DFT results

With rev-vdW-DF2, we obtain for NiCp(NO) adsorbed on Ni-terminated δ-Ni2Si(100) (axes b < a < c) precovered with 5.7 CH3 per nm² (surface cell area 1.05 nm²) (remark: the layer rearranges into a higher form than its reference, and a lower one may exist) an intra-adsorbate Ni–N bond length of 1.79 Å and an intra-adsorbate N–O bond length of 1.20 Å.